Compound; Space group; System; Method; Remark; Result
tetragonal ScZrGa intermetallic; I4mm; -; HSE06; -; "elastic stiffness c13 78.90 GPa; elastic stiffness c33 115.4 GPa; elastic stiffness c44 94.03 GPa; Poisson's ratio (Voigt–Reuss–Hill average) 0.282; isotropic aggregate VP 5.254 km/s; isotropic aggregate VS 2.894 km/s"
half-Heusler LiZnAs; F-43m; -; SCAN+rVV10; -; volume per atom 17 A^3/atom
tetragonal MoRu5Al4 intermetallic; P4/mmm; -; PBEsol; without LO-TO splitting; highest phonon wavenumber at q = 0 (without LO–TO splitting) 345 cm⁻¹
orthorhombic hafnium chromium nitride (Hf2CrN3); Immm; -0.75% biaxial strain in the (001) plane; PBEsol+DMFT; -; "largest long-lived d-shell local moment in the paramagnetic state 2.305 μ_B; largest instantaneous d-shell moment m_inst 2.742 μ_B"